First-principles data

AlAs (F-43m) with Sn on 3.12% of the Al sites (6.8×10²⁰ cm⁻³) (periodic array of neutral dopants, at the undoped r2SCAN lattice, no spin-orbit coupling) was studied in TASK on r2SCAN geometries (remark: not checked against measurements; dopant states pin the Fermi level, so the carrier count is an estimate), where its Sn character of the CBM equals 4.9 % and its CBM spin splitting (minority − majority) equals 0.031 eV.